Bi6S2Se2Te5 (space group C2/m, #12) by r²SCAN+D3(BJ) → avg. 1NN shell distance (Bi site) 3.018 Å
AuAg2Bi4 (space group C2/m, #12) by GGA-PBEsol → avg. 1NN shell distance (Bi site) 3.100 Å
ordered Ba2Al0.5In0.5SnBi (space group Pm, #6) by GGA-PBEsol → avg. 1NN shell distance (Bi site) 2.875 Å
BaSrMgGa2Bi4 (space group Cm, #8) by r²SCAN → avg. 1NN shell distance (Bi site) 2.913 Å
Bi4Se3 (space group C2/m, #12) by GGA-PBEsol → avg. 1NN shell distance (Bi site) 2.984 Å
In4Bi3PS4 (space group Cm) by GGA-PBEsol → avg. 1NN shell distance (Bi site) 3.012 Å